DFT results

| Formula | Functional | Remark | Result |
|---|---|---|---|
| NiSb/ZnTe(001) interface | r²SCAN with HSE06 band edges | this method failed a lab check: a barrier's change between two contacts on one III–V crystal; this method failed a lab check: a barrier's change between two nitrides or other such compounds on Si or Ge | Ec − EF at the interface 1.45 eV; EF − Ev at the interface 0.51 eV |
| MoSi₂/InAlP₂(001) interface | r²SCAN with HSE06 band edges | this method failed a lab check: a barrier's change between two contacts on one III–V crystal; this method failed a lab check: a barrier's change between two nitrides or other such compounds on Si or Ge | Ec − EF at the interface 1.22 eV; EF − Ev at the interface 1.01 eV |
| C₄₉-TiSi₂/Si(100) interface, with H segregation | r²SCAN with HSE06 band edges | this method failed its lab check | Ec − EF at the interface 0.53 eV; EF − Ev at the interface 0.58 eV |
| TaSi₂/Si(100) interface, with B segregation | r²SCAN with HSE06 band edges | this method failed its lab check | Ec − EF at the interface 0.57 eV; EF − Ev at the interface 0.55 eV |
| Cu(001)/InTaO₄(010) stack | r²SCAN+rVV10 with HSE06 band edges | - | Ec − EF at the interface 1.87 eV |
| PtSi on CdSe(10-10) | r²SCAN with HSE06 band edges | this method failed a lab check: a barrier's change between two contacts on one III–V crystal; this method failed a lab check: a barrier's change between two nitrides or other such compounds on Si or Ge | Ec − EF at the interface 0.26 eV; EF − Ev at the interface 1.16 eV |
| CuS/AlN(0001) interface | r²SCAN with HSE06 band edges | this method failed its lab check | Ec − EF at the interface 2.36 eV; EF − Ev at the interface 3.25 eV |
| Ta₂AlC(0001)/MgO(100) interface | r²SCAN+rVV10 with HSE06 band edges | this method failed a lab check: a barrier's change between two metals on one substrate | Ec − EF at the interface 3.04 eV; EF − Ev at the interface 3.65 eV |